First-principles data

Pt8Sn (I4/mmm)
functional: r²SCAN-L
remark: doubtful: it includes the strain energy of another functional's geometry
heat of formation: -0.15 eV/atom

Nb3Ru4Ga (R-3m)
functional: BLYP
heat of formation: -0.31 eV/atom

LaPdSi (P63/mmc)
functional: MS-PBEl
remark: doubtful: it includes the strain energy of another functional's geometry
heat of formation: -0.90 eV/atom

BeSiAs2 (Pmn21)
functional: HSE
heat of formation: -0.25 eV/atom

Na4AgI5 (R-3m)
functional: DFT-LDA
remark: doubtful: it includes the strain energy of another functional's geometry
heat of formation: -1.39 eV/atom

CoPt2 (I4/mmm)
functional: GGA-PBEsol
heat of formation: -0.09 eV/atom

Sc6BiO12 (R-3)
functional: GGA-PBEsol
heat of formation: -2.98 eV/atom

Ti4Mn4VFe3Al4 (P-43m)
functional: MACE-MPA-0 (machine-learned potential)
heat of formation: -0.33 eV/atom

Ta2W2O11 (R-3m)
functional: rVV10
heat of formation: -2.63 eV/atom

MgCdSSe (Cm)
functional: HSE
heat of formation: -1.13 eV/atom

PtNi4Cu4 (I4/mmm)
functional: HSE
remark: doubtful: it includes the strain energy of another functional's geometry
heat of formation: 0.08 eV/atom

NbNi2Te2Se (P21/m), freestanding sheet, 1 layer
functional: DFT-LDA
remark: doubtful: it includes the strain energy of another functional's geometry
heat of formation: -0.39 eV/atom

RuIr2NiAl4 (P4mm)
functional: optB86b-vdW
remark: doubtful: it includes the strain energy of another functional's geometry
heat of formation: -0.83 eV/atom

Hg6Zn3Cd3Se4Te8 (C2)
functional: GGA-PBEsol
heat of formation: -0.31 eV/atom

SnNbVS6 (P3m1)
functional: r²SCAN+D3(BJ)
heat of formation: -0.93 eV/atom

KNa2YCl6 (R3)
functional: DFT-LDA
remark: doubtful: it includes the strain energy of another functional's geometry
heat of formation: -2.20 eV/atom

RbKZrCl6 (I-4)
functional: HSE
heat of formation: -2.12 eV/atom

Cd4SiGe3P4As4 (P1)
functional: r²SCAN
heat of formation: -0.17 eV/atom

TiCr2MnO8 (Cm)
functional: r²SCAN+rVV10
heat of formation: -2.38 eV/atom

Cs4Au4I7Br5 (Cmm2)
functional: SCAN
remark: doubtful: it includes the strain energy of another functional's geometry
heat of formation: -1.07 eV/atom

Zr2Ag4Zn3 (Fmmm)
functional: GGA-PBEsol
heat of formation: -0.22 eV/atom

Al3B3N3Sb2P (P31m)
functional: HSE
remark: doubtful: it includes the strain energy of another functional's geometry
heat of formation: -0.44 eV/atom

RbCuMnTeS (C2221)
functional: r²SCAN
remark: not the ground state
heat of formation: -0.86 eV/atom

Ba2FeCu3Ga10 (Cm)
functional: r²SCAN
remark: doubtful: it includes the strain energy of another functional's geometry
heat of formation: -0.25 eV/atom

kesterite Cu2ZnGeSe4
functional: r²SCAN
heat of formation: -0.44 eV/atom

Ta4AuSiC2 (P-6m2)
functional: GGA-PBEsol
heat of formation: -0.55 eV/atom

V2O5 (C2/m), freestanding sheet, 1 layer
functional: DFT-LDA
heat of formation: -2.44 eV/atom

Mg3Zn4Se7 (R3m)
functional: HSE
remark: doubtful: it includes the strain energy of another functional's geometry
heat of formation: -1.10 eV/atom

MoNi2Si3 (Pmc21)
functional: r²SCAN
heat of formation: -0.45 eV/atom

TaIrRhZn (I-4m2)
functional: r²SCAN
heat of formation: -0.65 eV/atom

Sn2S2TeSe (Pmc21)
functional: r²SCAN
remark: doubtful: it includes the strain energy of another functional's geometry
heat of formation: -0.35 eV/atom

Nb2W2Mo3 (C2/m)
functional: DFT-LDA
remark: doubtful: it includes the strain energy of another functional's geometry
heat of formation: -0.07 eV/atom